Calculated properties

At the HSE06-D3(BJ)//r2SCAN+rVV10 level, the ligand transfer F* + SnCl2 → Cl* + SnFCl, which hands Cl to a top Hf atom (originally bonded to 5 F and 3 O) on fluorinated monoclinic HfO2(-111), with 18.3 F per nm² (1.31 nm² cell) (remark: r2SCAN+rVV10 missed its lab check on barriers; a lower path may exist; the barrier may be largely the molecule's release from another site; the product has a lower form; the products lie above the transition state; the saddle covers only part of the step; the starting site has a lower form; the surface is metastable, as it has a lower form) shows an effective activation energy E_a,eff (largest uphill climb from any state to a later one, desorption included) of 3.53 eV.

At the RPBE//r2SCAN+rVV10 level, the reaction Si-H* + Sn(iPr)(NMe2)3 → Si-Sn(iPr)(NMe2)2* + HNMe2 (ligand exchange on a hydrogen-ended surface) on dimerized silicon (100)-(2×1) with one Si–H bond per dimer atom (A_cell = 1.18 nm²) (remark: not checked against measurements; includes a rearrangement after desorption) shows a maximum rise in energy from any state to a later one on the full reaction and desorption profile of 1.16 eV.